| crystal | symmetry | case | theory | remark | result |
|---|---|---|---|---|---|
| cleavage of the Sc–N bond by aqueous OH⁻ in the ScF₂(H₂O)-NHSc(OH)₂(H₂O) cluster model of ScN | - | 3 further explicit waters, etchant at 1 mol/L, hydrolysis | ωB97M-V/C-PCM//B3LYP-D4 | this method missed its lab check; includes the metal's uptake of water; the metal may hold too few waters; forms with a further bridge, which can be much lower, were left out | G_rel of the reactant complex (RC) at 25 °C, with the infinitely separated reactants set to zero -144.5 kJ mol⁻¹; free energy of the activated complex relative to the isolated reactants, Sc-N rupture and H transfer, 25 °C -95.4 kJ mol⁻¹; Gibbs free energy change from the separated reactants to the product complex at 25 °C -201.2 kJ mol⁻¹ |
| theta-Al₂O₃ | #12 | Hf_Al-Si_Al complex, charge -1, spin 1/2, on the Al site with 4 O at a mean 1.77 Å and the Al site with 6 O at a mean 1.93 Å, about Cs symmetry, nucleus: Hf with 6 O at 2.03 to 2.35 Å, part of the defect and with the most spin | PBEsol on HSE06 geometries | - | site spin magnetisation (Voronoi-cell integration) 0.288 electrons |
| cubic BN (F-43m) with a 3.12% O fraction on the N sublattice (2.7×10²¹ cm⁻³) | - | periodic array of neutral dopants, at the undoped r2SCAN lattice, no spin-orbit coupling | r2SCAN | the same calculation in HSE06 missed its lab check | computed doping-induced band gap change between the host-like band edges -0.013 eV |
| AlN | - | Pd_Al, net spin 3 μB at charge 0 and 2 μB at charge -1 | HISS | this method missed its lab check | charge-state transition level (0/-) referenced to the VBM 2.79 eV; charge-state transition level (0/-) under the CBM 3.83 eV |
| an extra Sr atom in hydrogenated amorphous silicon, with 10% H | - | mean over cells' lowest sites | PBEsol on r2SCAN geometries | not checked against measurements; a learned potential made the glass; this method may prefer other sites; a charge between them is left out, as it didn't stay on the guest | charge-state transition level (2+/0) referenced to the VBM 0.38 eV |
| hydroxylated (101) surface of α-cristobalite SiO₂ with 4.9 single silanol groups nm⁻² | - | etch step (*NH)(*O)2SiF + H2O(g) → (*O)2SiF(OH)···*NH2 (H2O adding across the Si-N back bond; NH in place of one of the site's O neighbours), 1.63 nm² cell | r2SCAN+rVV10 | - | r(Si-O) at the TS, bond formed 1.89 Å; r(N-H) at the TS, bond formed 1.26 Å; r(O-H) at the TS, bond broken 1.25 Å; lower bound on the imaginary frequency of the transition state 1098 cm-1 |
| the reaction CH3CH2OH* → CH3CHOH* + H* on Ru(0001) precovered with 1.3 hfac per nm² | - | 1.59 nm² cell, hfac: hexafluoroacetylacetonate | RPBE//rev-vdW-DF2 | any barrier to entering the layer is left out | transition-state energy relative to the gas-phase reactant 0.71 eV |
| hydroxylated monoclinic HfO2(-111), with 2.3 terminal OH and 2.3 bridging OH per nm², after adding 6.1 HF per nm² | - | one impact of a neutral 25 eV Ar atom, incident along the normal, aimed at a point 0.1 Å from the highest Hf atom, on a line that passes 1.56 Å from H 0.9 Å above the top and 1.62 Å from H 0.8 Å above the top, slab at 0 K, depths below the host's highest atom, negative above it | r2SCAN molecular dynamics | the total energy wasn't well conserved; one trajectory, not a mean | slab kinetic energy at 403.7 fs 5.87 eV |
| GaAs | #216 | perfect 0° (screw) dislocation, Burgers vector 1/2⟨110⟩, line along ⟨110⟩, core structure: glide set, reconstructed with a double period, dipole array with cores 20 Å apart | r2SCAN | not checked against measurements | shortest Ga–As bond in the dislocation core 2.39 Å; upper limit of the gallium–arsenic bond lengths at the core 2.62 Å; homonuclear As-As bond length at the core 2.59 Å; homonuclear Ga-Ga bond length at the core 2.61 Å |
| reaction Cu(acac)2(g) → Cu(s) + 9/2 C(s) + 2 CO2(g) + 7/2 CH4(g) | - | acac: acetylacetonate | optB88-vdW//rev-vdW-DF2 | this method missed its lab check, putting depositions too far uphill | ΔE_rxn (electronic) -3.44 eV; Gibbs free energy change at 200 °C for gaseous reactants and products each at 1 bar -6.40 eV; Gibbs free energy change at 300 °C for gaseous reactants and products each at 1 bar -6.96 eV; Gibbs free energy change at 400 °C for gaseous reactants and products each at 1 bar -7.50 eV |
| 4H-SiC | - | B_C-Mg_Si complex, in its lowest form at each charge | HSE06 | not checked against measurements | lowest principal value of the force dipole tensor at defect charge q = -1, Fermi level at the top of the valence band (positive when it dilates the crystal) 6.0 eV; intermediate principal double-force moment of the defect (elastic dipole, positive = expansive), charge -1, Fermi level at the top of the valence band 19.5 eV; elastic dipole tensor, max. principal value (q = -1, EF at VBM, > 0 for expansion) 24.5 eV |
| gaseous Cu(Me-amd)2 | - | name: bis(N,N'-dimethylacetamidinato)copper | binary-encounter-Bethe (BEB) theory on G0W0 levels//ωB97X-D3(BJ) | not checked against measurements | kiz (Maxwellian, Te = 2 eV) 1.6e-15 m³/s; kiz (Maxwellian, Te = 3 eV) 9.6e-15 m³/s; kiz (Maxwellian, Te = 5 eV) 5.2e-14 m³/s; kiz (Maxwellian, Te = 10 eV) 2.5e-13 m³/s |